Simulation summary

[DFT (r2SCAN)] Co9Se8 [P1]: E_form = -0.2 eV atom⁻¹; vs experiment: Co9Se8 (Fm-3m): formation enthalpy = -617.6 kJ/mol (298.15 K, direct synthesis calorimetry)